Relaxed structures from a DFT study of the aqueous cleavage of the Si-O bond of SiF3-OSi(OH)3 (a cluster model of SiO2) by water; 2 further explicit waters

They can include metastable forms and fragments. Learned potentials proposed many of the starting structures.

The reactants' complex (3 F, 9 H, 7 O and 2 Si atoms, singlet), relaxed in B3LYP-D4 in a continuum of water:
21
pbc="F F F"
O 0.948 -0.129 -2.082
Si 1.722 -0.185 -0.66
O 2.013 1.244 0.044
O 3.147 -0.912 -0.974
O 0.819 -1.111 0.365
Si 0.118 -1.585 1.694
F -0.064 -0.47 2.806
F 1.034 -2.685 2.4
F -1.259 -2.332 1.452
O -1.726 0.4 0.662
O -0.097 2.52 1.027
O -1.757 -0.285 -2.021
H -0.041 -0.185 -2.1
H 1.246 1.774 0.409
H 3.859 -0.848 -0.321
H -2.1 -1.172 -2.214
H -2.611 0.391 1.056
H -0.788 1.82 0.895
H -0.381 3.269 0.482
H -1.856 0.173 -0.286
H -2.224 0.307 -2.633

The products' complex (3 F, 9 H, 7 O and 2 Si atoms, singlet), relaxed in B3LYP-D4 in a continuum of water:
21
pbc="F F F"
O -1.221 3.216 1.736
Si -0.502 2.134 0.753
O -1.414 0.766 0.535
O -0.464 2.933 -0.67
O 0.941 1.707 1.361
Si 1.124 -2.055 0.192
F 2.413 -2.615 -0.754
F -0.197 -1.518 1.133
F 1.244 -3.37 1.153
O -1.795 -0.53 -1.645
O 0.087 -2.125 -1.141
O 1.945 -0.66 0.605
H -1.277 3.023 2.684
H -1.075 -0.057 0.957
H -0.13 2.474 -1.456
H -1.023 -1.222 -1.48
H -1.739 0.115 -0.854
H 0.505 -2.445 -1.956
H -1.59 -0.031 -2.458
H 2.826 -0.576 0.209
H 1.341 0.835 1.098

An intermediate (3 F, 9 H, 7 O and 2 Si atoms, singlet), relaxed in B3LYP-D4 in a continuum of water:
21
pbc="F F F"
O -2.478 -1.11 -2.132
Si -1.48 -0.368 -1.075
O -1.1 1.031 -1.818
O -2.285 -0.179 0.333
O -0.133 -1.247 -0.812
Si 1.316 -1.561 -0.153
F 2.635 -0.985 -0.907
F 1.508 -3.054 -0.855
F 1.355 -2.208 1.337
O 1.222 2.181 -0.86
O -0.643 0.362 2.495
O 1.364 0.092 0.776
H -2.962 -1.897 -1.841
H -0.286 1.507 -1.532
H -1.77 0.018 1.149
H 1.954 2.26 -1.494
H 1.139 3.057 -0.449
H -0.756 1.234 2.908
H -0.657 -0.276 3.228
H 1.384 0.919 0.213
H 0.672 0.224 1.488

An intermediate (3 F, 9 H, 7 O and 2 Si atoms, singlet), relaxed in B3LYP-D4 in a continuum of water:
21
pbc="F F F"
O 0.645 -0.407 -2.699
Si -0.256 -1.251 -1.623
O -1 -2.452 -2.441
O 0.654 -1.99 -0.467
O -1.298 -0.297 -0.836
Si -1.418 1.273 -0.308
F 0.215 1.593 -0.697
F -1.872 2.402 -1.404
F -3.038 1.054 0.128
O 1.226 1.352 2.318
O 1.788 -1.02 1.822
O -1.042 1.701 1.279
H 0.91 0.48 -2.403
H -1.474 -2.242 -3.26
H 1.258 -2.698 -0.74
H 1.882 1.927 1.885
H 1.335 -1.347 1.005
H 1.487 -1.599 2.541
H 1.476 0.339 2.102
H -1.775 1.641 1.911
H 0.298 1.542 1.887

The products' complex (3 F, 9 H, 7 O and 2 Si atoms, singlet), relaxed in B3LYP-D4 in a continuum of water:
21
pbc="F F F"
O 0.048 -1.272 -1.522
Si -1.42 -0.643 -1.171
O -2.419 -1.859 -0.718
O -2.104 0.072 -2.479
O -1.347 0.466 0.017
Si 0.443 -1.081 2.474
F -0.578 -2.05 1.73
F -0.397 0.177 2.96
F 0.861 -1.853 3.8
O 1.987 0.443 -0.621
O 0.367 2.589 -0.256
O 1.751 -0.737 1.662
H 0.833 -0.709 -1.329
H -2.137 -2.412 0.026
H -2.094 -0.399 -3.326
H 2.889 0.592 -0.944
H 1.547 1.327 -0.56
H 0.517 3.133 0.534
H -0.767 1.258 -0.079
H 1.843 -0.26 0.773
H 0.177 3.218 -0.971

An intermediate (3 F, 9 H, 7 O and 2 Si atoms, singlet), relaxed in B3LYP-D4 in a continuum of water:
21
pbc="F F F"
O -1.101 0.4 1.887
Si -1.029 0.895 0.354
O -0.322 2.364 0.291
O -2.57 0.865 -0.174
O -0.091 -0.203 -0.515
Si 0.324 -0.164 -2.339
F 0.677 -0.122 -3.967
F 1.887 -0.084 -1.916
F -0.242 -1.681 -2.425
O -0.649 1.166 -2.375
O 1.107 -0.579 3.123
O 1.063 -2.006 0.775
H -0.291 0.117 2.38
H -0.164 2.736 -0.592
H -2.713 1.101 -1.104
H 1.867 0.011 3.257
H -0.76 1.607 -3.23
H 0.953 -1.002 3.983
H 1.165 -1.633 1.684
H 0.515 -2.8 0.875
H 0.371 -0.987 0.027

An intermediate (3 F, 9 H, 7 O and 2 Si atoms, singlet), relaxed in B3LYP-D4 in a continuum of water:
21
pbc="F F F"
O -2.109 -1.007 -1.041
Si -1.063 0.193 -1.389
O -1.96 1.256 -2.251
O 0.237 -0.32 -2.28
O -0.392 0.793 -0.066
Si 0.975 1.171 0.857
F 0.101 1.816 2.12
F 1.262 2.639 0.113
F 2.416 1.249 1.71
O -1.427 -1.912 1.479
O 2.082 0.315 -0.506
O 0.839 -0.565 1.59
H -1.955 -1.453 -0.176
H -1.505 1.99 -2.69
H 0.137 -0.73 -3.152
H -2.084 -1.663 2.15
H -1.28 -2.864 1.607
H 2.868 0.821 -0.768
H 1.6 0.046 -1.333
H 1.301 -0.727 2.429
H -0.042 -1.049 1.598
